Formula; System; Theory; Remark; out-of-plane IR intensity per cell [km/mol]
α-cristobalite SiO2(101) with 4.9 single silanols per nm²; "band of the O-H stretch of hydrogen-bonded OH bonded to Si (the 2nd highest in wavenumber of 3 such; one mode per cell) at the reacting site after the step O-SiMe3* + Sn(NMe2)4 → O-Sn(NMe2)3* + SiMe3(NMe2) (earlier: SiMe3(NMe2) binds at O-H and loses NMe2 as HNMe2), 1.6 nm² cell"; r²SCAN+rVV10; "not checked against measurements; the product may have lower forms"; 280